Computed values

Crystal	Symmetry	System	Theory	Remark	Result
Ag3Cu2NiSn2 intermetallic	R3m	pressure: 12 GPa	LDA	-	electronic DOS in a window of about ±0.2 eV centered on the Fermi energy 0.294 states/eV per atom
BAl3AsSb3	P3m1	-	HSE06	doubtful: it includes the strain energy of another functional's geometry	ΔH_f 0.09 eV atom⁻¹
zirconium dodecaboride	Fm-3m	biaxial ε_∥ = +1.2%, (111) plane	r2SCAN+rVV10	-	electronic DOS in a window of about ±0.4 eV centered on the Fermi energy 0.098 states/eV per atom
Na2GeSSe2	Cmc2_1	-	r2SCAN	-	harmonic mean of the directional hole effective masses 1.141 m0; median energy of optical transitions 6.239 eV
KLaSiSe2S2	P2_1	-	HSE06	-	average volume per atom 28.6 Å³ per atom
AuInGeS4	I-4	-	PBEsol	-	ΔH_f -0.33 eV atom⁻¹
Cd5MgSe4Te2	P3m1	-0.8% uniaxial strain along [11-20]	HSE06	-	calculated lowest direct bandgap 1.025 eV; strain energy 0.317 meV atom⁻¹; longitudinal stress in uniaxial tension (+) or compression (−) -0.352 GPa
Zr3PtPdNiSi3	P-62m	-	MACE-MPA-0 (machine-learned potential)	-	incompressibility 162 GPa
yttrium copper selenide YCuSe2	C2/m	-	PET-OMAD-S (machine-learned potential)	-	incompressibility 55 GPa
lanthanum cuprate	Cmce	biaxial ε_∥ = -1%, (001) plane	WC	-	electronic DOS in a window of about ±0.4 eV centered on the Fermi energy 0.171 states/eV per atom
lithium chromium telluride LiCrTe2	R-3m	-	PET-OMat-S (machine-learned potential)	doubtful: the cell is unstable against strain in DFT	c11 54.41 GPa; c12 17.17 GPa; c13 20.64 GPa; c33 101.0 GPa; c44 -6.09 GPa
indium gallium arsenide In6GaAs7	R3	-	PBEsol	-	incompressibility 57 GPa
A15 V3Al	-	biaxial ε_∥ = +1.5%, (001) plane	BEEF-vdW	doubtful	strain energy -0.719 meV atom⁻¹
Ga2AlN2P	Imm2	biaxial ε_∥ = +1%, (010) plane	PBEsol	-	average volume per atom 13.9 Å³ per atom
yttrium manganese carbide YMnC	P4_2/mmc	-	PBEsol	not the ground state	calculated energy band gap 0.00 eV
PmPo	Fm-3m	-	PBEsol+SOC	-	electronic DOS in a window of about ±0.2 eV centered on the Fermi energy 0.620 states/eV per atom